{"compound": "Ag₂Bi₂F₄SSe", "space_group": "Amm2, orthorhombic", "method": "HSE06", "calculated band gap [eV]": 3.0}
{"compound": "Br₃CaPZn₂", "space_group": "Pm, monoclinic", "method": "WC", "enthalpy of formation [eV/atom]": -1.0}
{"compound": "BaPbI", "space_group": "R-3m", "system": "+3% uniaxial strain along [11-20]", "method": "r2SCAN+D3(BJ)", "atomic volume [A^3/atom]": 44}
{"compound": "Se₄SnZn₂", "space_group": "I4̄, tetragonal", "system": "at p = 3 GPa", "method": "r2SCAN", "lattice parameter a [angstrom]": 5.513, "c lattice constant [angstrom]": 11.07, "density ρ [g/cc]": 5.580, "average distance from each atom to its closest neighbor [angstrom]": 2.449, "smallest first-neighbour distance of tin [angstrom]": 2.530, "distance from Sn to its farthest first-shell neighbor [angstrom]": 2.530}